First-principles data

Within DFT (r2SCAN), intermetallic Zr2Rh3Ir3 [No. 47] is found to have an interband imaginary permittivity ε″ at 0.5 eV of 30, an interband imaginary permittivity ε″ at 0.75 eV of 37, an interband imaginary permittivity ε″ at 1 eV of 51, an interband imaginary permittivity ε″ at 1.25 eV of 46, an interband imaginary permittivity ε″ at 1.5 eV of 32 and an interband imaginary permittivity ε″ at 2 eV of 22. AgIn2Te4 (silver indium telluride) [No. 82] was studied in r²SCAN+rVV10, where its interband imaginary permittivity ε″ at 0.5 eV equals 10, its interband imaginary permittivity ε″ at 0.75 eV equals 9.7, its interband imaginary permittivity ε″ at 1 eV equals 4.6, its interband imaginary permittivity ε″ at 1.25 eV equals 2.0, its interband imaginary permittivity ε″ at 1.5 eV equals 1.4 and its interband imaginary permittivity ε″ at 2 eV equals 1.4. Within r²SCAN+rVV10, intermetallic NiAuBi4 [No. 15] is found to have an interband imaginary permittivity ε″ at 3 eV of 19 and an interband imaginary permittivity ε″ at 5 eV of 6.6. intermetallic Ni2MnIn [No. 139] was studied in DFT (r2SCAN), where its interband imaginary permittivity ε″ at 3 eV equals 9.4 and its interband imaginary permittivity ε″ at 5 eV equals 6.2. intermetallic BaAg2In [No. 194] was studied in DFT (r2SCAN), where its interband imaginary permittivity ε″ at 3 eV equals 4.8 and its interband imaginary permittivity ε″ at 5 eV equals 4.7. Y3CuAu2 [P-3m1] was studied in DFT (r2SCAN), where its interband imaginary permittivity ε″ at 0.5 eV equals 64, its interband imaginary permittivity ε″ at 0.75 eV equals 50, its interband imaginary permittivity ε″ at 1 eV equals 27, its interband imaginary permittivity ε″ at 1.25 eV equals 12, its interband imaginary permittivity ε″ at 1.5 eV equals 6.4 and its interband imaginary permittivity ε″ at 2 eV equals 5.0. HfSbS [No. 12] was studied in DFT (r2SCAN), where its interband imaginary permittivity ε″ at 0.5 eV equals 24, its interband imaginary permittivity ε″ at 0.75 eV equals 12, its interband imaginary permittivity ε″ at 1 eV equals 13, its interband imaginary permittivity ε″ at 1.25 eV equals 12, its interband imaginary permittivity ε″ at 1.5 eV equals 11 and its interband imaginary permittivity ε″ at 2 eV equals 16. Ti2TlC MAX phase was studied in DFT (r2SCAN), where its interband imaginary permittivity ε″ at 3 eV equals 14 and its interband imaginary permittivity ε″ at 5 eV equals 11. Within DFT (r2SCAN), Sr2Pd6InGe [C2/m] is found to have an interband imaginary permittivity ε″ at 0.5 eV of 51, an interband imaginary permittivity ε″ at 0.75 eV of 35, an interband imaginary permittivity ε″ at 1 eV of 22, an interband imaginary permittivity ε″ at 1.25 eV of 16, an interband imaginary permittivity ε″ at 1.5 eV of 15 and an interband imaginary permittivity ε″ at 2 eV of 17. intermetallic VW2Mo [No. 71] was studied in DFT (r2SCAN), where its interband imaginary permittivity ε″ at 0.5 eV equals 34, its interband imaginary permittivity ε″ at 0.75 eV equals 32, its interband imaginary permittivity ε″ at 1 eV equals 38, its interband imaginary permittivity ε″ at 1.25 eV equals 38, its interband imaginary permittivity ε″ at 1.5 eV equals 33 and its interband imaginary permittivity ε″ at 2 eV equals 25. intermetallic PdCu2Al4 [No. 139] was studied in DFT (r2SCAN), where its interband imaginary permittivity ε″ at 3 eV equals 16 and its interband imaginary permittivity ε″ at 5 eV equals 5.3. Within DFT (r2SCAN), intermetallic Mg2Ir3Sn [No. 166] is found to have an interband imaginary permittivity ε″ at 0.5 eV of 90, an interband imaginary permittivity ε″ at 0.75 eV of 63, an interband imaginary permittivity ε″ at 1 eV of 45, an interband imaginary permittivity ε″ at 1.25 eV of 40, an interband imaginary permittivity ε″ at 1.5 eV of 28 and an interband imaginary permittivity ε″ at 2 eV of 25. Within r²SCAN+rVV10, BaSr2SiO [No. 123] is found to have an interband imaginary permittivity ε″ at 0.5 eV of 9.6, an interband imaginary permittivity ε″ at 0.75 eV of 8.6, an interband imaginary permittivity ε″ at 1 eV of 8.5, an interband imaginary permittivity ε″ at 1.25 eV of 8.5, an interband imaginary permittivity ε″ at 1.5 eV of 9.3 and an interband imaginary permittivity ε″ at 2 eV of 9.6. Within DFT (r2SCAN), Y5Ga2Ge [I4/mcm] is found to have an interband imaginary permittivity ε″ at 0.5 eV of 54, an interband imaginary permittivity ε″ at 0.75 eV of 29, an interband imaginary permittivity ε″ at 1 eV of 27, an interband imaginary permittivity ε″ at 1.25 eV of 32, an interband imaginary permittivity ε″ at 1.5 eV of 26 and an interband imaginary permittivity ε″ at 2 eV of 11. Within DFT (r2SCAN), intermetallic MnCoZn [No. 107] is found to have an interband imaginary permittivity ε″ at 3 eV of 18 and an interband imaginary permittivity ε″ at 5 eV of 6.8. Within DFT (r2SCAN), Hf5NiSb3 (hafnium nickel antimonide) [No. 193] is found to have an interband imaginary permittivity ε″ at 3 eV of 14 and an interband imaginary permittivity ε″ at 5 eV of 12. Within DFT (r2SCAN), intermetallic SrRh2Al3 [No. 63] is found to have an interband imaginary permittivity ε″ at 0.5 eV of 65, an interband imaginary permittivity ε″ at 0.75 eV of 59, an interband imaginary permittivity ε″ at 1 eV of 41, an interband imaginary permittivity ε″ at 1.25 eV of 21, an interband imaginary permittivity ε″ at 1.5 eV of 16 and an interband imaginary permittivity ε″ at 2 eV of 11. Within DFT (r2SCAN), Pd2ZnSi2 (palladium zinc silicide) [No. 12] is found to have an interband imaginary permittivity ε″ at 0.5 eV of 13, an interband imaginary permittivity ε″ at 0.75 eV of 14, an interband imaginary permittivity ε″ at 1 eV of 11, an interband imaginary permittivity ε″ at 1.25 eV of 14, an interband imaginary permittivity ε″ at 1.5 eV of 17 and an interband imaginary permittivity ε″ at 2 eV of 23. Within DFT (r2SCAN), intermetallic NbRu2Pd [No. 123] is found to have an interband imaginary permittivity ε″ at 3 eV of 28 and an interband imaginary permittivity ε″ at 5 eV of 8.5. intermetallic ZrV [No. 129] was studied in DFT (r2SCAN), where its interband imaginary permittivity ε″ at 0.5 eV equals 53, its interband imaginary permittivity ε″ at 0.75 eV equals 46, its interband imaginary permittivity ε″ at 1 eV equals 42, its interband imaginary permittivity ε″ at 1.25 eV equals 37, its interband imaginary permittivity ε″ at 1.5 eV equals 26 and its interband imaginary permittivity ε″ at 2 eV equals 24. BaAlGe (barium aluminum germanide) [No. 187] was studied in DFT (r2SCAN), where its interband imaginary permittivity ε″ at 0.5 eV equals 0.03, its interband imaginary permittivity ε″ at 0.75 eV equals 2.3, its interband imaginary permittivity ε″ at 1 eV equals 15, its interband imaginary permittivity ε″ at 1.25 eV equals 8.9, its interband imaginary permittivity ε″ at 1.5 eV equals 5.5 and its interband imaginary permittivity ε″ at 2 eV equals 14. Within DFT (r2SCAN), Y4SiPS2 [P2/m] is found to have an interband imaginary permittivity ε″ at 0.5 eV of 2.6, an interband imaginary permittivity ε″ at 0.75 eV of 1.6, an interband imaginary permittivity ε″ at 1 eV of 2.6, an interband imaginary permittivity ε″ at 1.25 eV of 3.6, an interband imaginary permittivity ε″ at 1.5 eV of 6.8 and an interband imaginary permittivity ε″ at 2 eV of 7.6. Ag2Au8Ge (silver gold germanide) [No. 123] was studied in DFT (r2SCAN), where its interband imaginary permittivity ε″ at 0.5 eV equals 80, its interband imaginary permittivity ε″ at 0.75 eV equals 45, its interband imaginary permittivity ε″ at 1 eV equals 28, its interband imaginary permittivity ε″ at 1.25 eV equals 17, its interband imaginary permittivity ε″ at 1.5 eV equals 9.3 and its interband imaginary permittivity ε″ at 2 eV equals 5.0. Within r²SCAN+rVV10, Ba5GeBr5 [C2/m] is found to have an interband imaginary permittivity ε″ at 0.5 eV of 2.6, an interband imaginary permittivity ε″ at 0.75 eV of 1.7, an interband imaginary permittivity ε″ at 1 eV of 1.9, an interband imaginary permittivity ε″ at 1.25 eV of 3.1, an interband imaginary permittivity ε″ at 1.5 eV of 3.7 and an interband imaginary permittivity ε″ at 2 eV of 3.1. Within DFT (r2SCAN), intermetallic Y4Ir7Ga6 [No. 229] is found to have an interband imaginary permittivity ε″ at 3 eV of 19 and an interband imaginary permittivity ε″ at 5 eV of 9.0. Hg2TeS [I-42d] was studied in r²SCAN+rVV10, where its interband imaginary permittivity ε″ at 0.5 eV equals 4.1, its interband imaginary permittivity ε″ at 0.75 eV equals 3.9, its interband imaginary permittivity ε″ at 1 eV equals 3.8, its interband imaginary permittivity ε″ at 1.25 eV equals 4.0, its interband imaginary permittivity ε″ at 1.5 eV equals 4.4 and its interband imaginary permittivity ε″ at 2 eV equals 8.2. Hf3TiN2 (hafnium titanium nitride) [No. 38] was studied in DFT (r2SCAN), where its interband imaginary permittivity ε″ at 3 eV equals 13 and its interband imaginary permittivity ε″ at 5 eV equals 6.8. Within DFT (r2SCAN), intermetallic Ca8MgRh2 [No. 12] is found to have an interband imaginary permittivity ε″ at 0.5 eV of 80, an interband imaginary permittivity ε″ at 0.75 eV of 37, an interband imaginary permittivity ε″ at 1 eV of 30, an interband imaginary permittivity ε″ at 1.25 eV of 20, an interband imaginary permittivity ε″ at 1.5 eV of 13 and an interband imaginary permittivity ε″ at 2 eV of 9.5. BaPd6As4 [P-6m2] was studied in DFT (r2SCAN), where its interband imaginary permittivity ε″ at 3 eV equals 10 and its interband imaginary permittivity ε″ at 5 eV equals 7.3. Ag2In6Sn [C2/m] was studied in DFT (r2SCAN), where its interband imaginary permittivity ε″ at 0.5 eV equals 138, its interband imaginary permittivity ε″ at 0.75 eV equals 96, its interband imaginary permittivity ε″ at 1 eV equals 75, its interband imaginary permittivity ε″ at 1.25 eV equals 46, its interband imaginary permittivity ε″ at 1.5 eV equals 31 and its interband imaginary permittivity ε″ at 2 eV equals 18. Within DFT (r2SCAN), TiRh2 [Cmmm] is found to have an interband imaginary permittivity ε″ at 3 eV of 31 and an interband imaginary permittivity ε″ at 5 eV of 8.3. Within DFT (r2SCAN), Ca2RhPd3Sb4 (calcium rhodium palladium antimonide) [No. 115] is found to have an interband imaginary permittivity ε″ at 3 eV of 8.2 and an interband imaginary permittivity ε″ at 5 eV of 7.6.